crystal & system & functional & remark & charge state with minimum formation energy at the In$_{0.5}$Ga$_{0.5}$As VBM [e] & favored charge state under n-type-limit conditions, E$_{F}$ = E$_{C}$ of In$_{0.5}$Ga$_{0.5}$As [e] \\
\hline
S on As's site with added H near the interface of Al2O3 on As-terminated In0.5Ga0.5As(001) & 4.0 Å into the In0.5Ga0.5As from interface 1, the upper As-terminated (001) face of In0.5Ga0.5As against Al2O3 & HSE06 & one site in one model; shallow levels aren't counted; its depth differs with its charge & 2 & 0.00 \\